Computed values

According to HSE06 hybrid DFT, Y2Ni12P7 (P-6) (r2SCAN structure) has a specific Sharvin conductance, (0001) plane of 0.439 ×10¹⁵ S/m², a specific Sharvin conductance, (10$\bar{1}$0) plane of 0.180 ×10¹⁵ S/m², a specific Sharvin conductance, (11$\bar{2}$0) plane of 0.181 ×10¹⁵ S/m² and a specific Sharvin conductance, (10$\bar{1}$1) plane of 0.412 ×10¹⁵ S/m².